First-principles data

- SrPtZnAl2 (I4mm): vdW-DF-C09 computed bandgap 0.00 eV
- Cd$_{3}$ZnSe$_{4}$ (R3m, No. 160), at 2 GPa: HSE06 wavenumber of the lowest-lying optical phonon at the Brillouin zone centre (negative if imaginary) 28.08 cm^-1
- KLiNb2O6 (R3m): MACE-MPA-0 (machine-learned potential) single-crystal elastic constant C11 186.4 GPa, single-crystal elastic constant C12 89.54 GPa, single-crystal elastic constant C13 55.09 GPa, single-crystal elastic constant C33 175.1 GPa, single-crystal elastic constant C44 -137.5 GPa
- Sc$_{2}$InN$_{3}$ (I4/mmm, No. 139), +2.25% biaxial strain in the (001) plane, other dimensions held: GW (G0W0 from HSE06) computed direct gap E$_{g}$,dir 1.727 eV
- InBiS2 (R3m): rSCAN formation energy -0.40 eV/atom
- KC (Immm, No. 71): WC formation energy 0.27 eV/atom
- In$_{4}$Ga$_{3}$Sb$_{3}$As$_{4}$ (R3m, No. 160): PBEsol wavenumber of the lowest-lying optical phonon at the Brillouin zone centre (negative if imaginary) 22.77 cm^-1
- GaVO$_{4}$ (I$\bar{4}$, No. 82), at 6 GPa: GAM (remark: without LO-TO splitting) highest optical phonon frequency at Γ 854 cm^-1
- Ta$_{3}$NbVN$_{5}$ (P3m1, No. 156): PBEsol (remark: without LO-TO splitting) highest optical phonon frequency at Γ 641 cm^-1
- orthorhombic LiMgN: r2SCAN volume per atom 10.3 Å³ per atom
- AgLi$_{2}$PS$_{4}$ (I$\bar{4}$2m, No. 121): PBEsol wavenumber of the lowest-lying optical phonon at the Brillouin zone centre (negative if imaginary) 50.02 cm^-1, ⟨ε$_{∞}$⟩ 5.619, long-wavelength index of refraction (isotropic average) 2.370, n$_{e}$ − n$_{o}$ -0.231
- RbKAu$_{2}$Se$_{2}$ (P$\bar{3}$m1, No. 164): optPBE-vdW (remark: without LO-TO splitting) highest optical phonon frequency at Γ 130 cm^-1
- Sr2CAs2ClBr (Cm), -1% uniaxial strain along [010]: PBEsol elastic strain energy 0.173 meV atom⁻¹, uniaxial tensile stress (negative in compression) -0.194 GPa
- CsBi$_{2}$F$_{7}$ (Cmmm, No. 65), +0.75% uniaxial strain along [001]: optB88-vdW volume per atom 20.3 Å³ per atom
- Sc$_{3}$GaN$_{4}$ (Pmmm, No. 47), +1.6% biaxial strain in the (010) plane: PET-OMat-S (machine-learned potential) volume per atom 11.4 Å³ per atom
- WMo$_{2}$S$_{5}$Se (P3m1, No. 156): GFN1-xTB (tight binding) (remark: doubtful: it relaxed to a cell whose proportions differ from the given one's by over 8%) computed direct gap E$_{g}$,dir 0.699 eV